formula; space group; functional; result
Cu₁₅Be; #229; r2SCAN; "mass per unit volume 8.87 g/cm3; atomisation energy per atom 3.89 eV atom⁻¹; electronic density of states at the Fermi level N(EF) 0.274 per eV per atom"
Zn₃MnS₄; #156; HSE06; calculated energy band gap 3.44 eV
Sr₂AuIn₅; #63; r2SCAN; net spin moment 0.00 μ_B/atom
(101̄2)-oriented Hf₃Nb₂Ga₃ surface; #193; r2SCAN; workfunction 4.25 eV
TiPt₈; #139; r2SCAN; net spin moment 0.00 μ_B/atom
Mg₂TeSe; #115; the RPA on formation and cohesion (on r2SCAN's orbitals); "atomisation energy per atom within the random phase approximation (RPA) 3.12 eV atom⁻¹; RPA formation energy -1.29 eV atom⁻¹"
SiTe; #160; r2SCAN+rVV10; "mass per unit volume 5.22 g/cm3; energy above the convex hull of competing phases 316 meV per atom; atomisation energy per atom 3.43 eV atom⁻¹"
Ba₂Ir₃O₈; #12; PBEsol+DMFT at 600 K; magnetic-ion character at the poorer band edge in DMFT, set to 0 if gapless or if a wide band determines the gap 0.00 %
Mn₂ZnN; #63; r2SCAN; cell volume per atom 11.8 Å³/atom
Ti₇W₆O₃₀; #143; r2SCAN; E_f -2.72 eV atom⁻¹
Li2SrCl4; I-4; HSE06; "calculated Eg (direct) 6.93 eV; calculated electronic band gap Eg with SOC included 6.73 eV"
Ti5Fe3; P4/mmm; r2SCAN; cell volume per atom 13.7 Å³/atom